Simulation summary

Within transition-state theory on r2SCAN+rVV10 (no better than guessing on published processes), the initial uptake of tetrakis(dimethylamido)hafnium after the inhibitor aniline (100 Pa; a layer with a one-molecule gap in each cell wherever it stays) on bare W(110) versus 4H-SiC(0001), with one OH on each top Si atom (precursor at 10 Pa) (remark: this method missed its lab check on sticking probabilities; first steps on ideal surfaces, not a film's selectivity; this approach missed its lab check on selectivity; uptake on W(110) may be too high; uptake on hydroxylated SiC may be too high) is found to have a log10 of the uptake rate on W(110) over that on hydroxylated SiC (150 °C) of 0.0, a log10 of the uptake rate on W(110) over that on hydroxylated SiC (250 °C) of 0.4 and a log10 of the uptake rate on W(110) over that on hydroxylated SiC (350 °C) of 2.0.